Computed values

HSE06 predicts that Si<sub>2</sub>H<sub>7</sub>NS (space group Cc) (remark: doubtful: it includes the strain energy of another functional's geometry) has a formation energy of -0.22 eV per atom.
HSEsol+SOC gives Lu<sub>2</sub>Pd<sub>5</sub>B<sub>4</sub> (space group Fmmm) a volume of 13.1 Å³ per atom.
mTASK predicts that VCrIr<sub>6</sub> (space group P4/mmm) has a density of states within about 0.2 eV of the Fermi level of 0.658 states/eV per atom, a spin polarisation near the Fermi level of 31.40 % and a largest spin moment on one atom of 3.086 μB.
HSE06+D3(BJ) gives C<sub>2</sub>As<sub>2</sub>O<sub>6</sub>S<sub>2</sub> (space group C2/c) (under 6 GPa pressure) a calculated smallest direct gap of 2.849 eV and a hole mass (harmonic mean over directions) of 0.800 m_e.
r²SCAN predicts that Zr<sub>2</sub>Ni<sub>3</sub>Cu<sub>3</sub> (space group R32) has a density of 8.345 g/cm³, a mean distance to the nearest neighbour of 2.486 Å, a lattice constant a of 7.121 Å, a lattice constant c of 7.465 Å and a mean distance from the Zr site to its 12 nearest neighbours of 2.707 Å.
HSE06 predicts that Sn3Si5C8 (space group P3m1) (at 0.5 GPa) has a density of states within about 0.4 eV of the Fermi level of 0.134 states/eV per atom.
HSE06 predicts that NdCuSn<sub>3</sub> (space group I4mm) (remark: not the ground state) has a calculated band gap of 0.00 eV.
GGA-PBEsol predicts that LiLuO<sub>2</sub> (space group I4<sub>1</sub>/amd) (under biaxial strain of +1.5% in the (110) plane, other dimensions fixed) has an electron effective mass of 0.42 electron masses.
BEEF-vdW gives Mn3Pd5 (space group P4/mmm) (no spin) (remark: doubtful: it includes the strain energy of another functional's geometry) an energy relative to the ferromagnetic start of 1215 meV per Mn atom.
TM gives C<sub>3</sub>H<sub>9</sub>ClSn (space group P2<sub>1</sub>/m) an electron effective mass of 0.57 electron masses.
PET-MAD-S 1.6 (machine-learned potential) predicts that Rb<sub>2</sub>NaAuH<sub>6</sub> (space group I4/mmm) has a lowest optical phonon at the zone centre (negative if imaginary) of 60.82 cm⁻¹.
MACE-MPA-0 (machine-learned potential) gives GdCuSi (space group P6<sub>3</sub>/mmc) (-3% isotropic strain within the (10-10) plane) a volume of 18.4 Å³ per atom.
r²SCAN predicts that PbSi<sub>3</sub> (space group P3m1) has a density of 4.963 g/cm³, a mean distance to the nearest neighbour of 2.433 Å, a lattice constant a of 4.067 Å, a lattice constant c of 20.42 Å and a mean distance from the Pb site to its 4 nearest neighbours of 2.609 Å.
BEEF-vdW gives Ti<sub>8</sub>MnWCo<sub>2</sub> (space group C2/m) ([100], [010] shear strain component = +4.5%) a density of states within about 0.4 eV of the Fermi level of 1.349 states/eV per atom.
LAK gives a two-dimensional crystal of CrOCl (-1% in-plane uniaxial strain perpendicular to the shortest lattice vector) an ionization energy of 6.67 eV.
GGA-PBEsol predicts that Sr<sub>2</sub>BiNbO<sub>6</sub> (space group C2/m) has a bulk modulus of 135 GPa.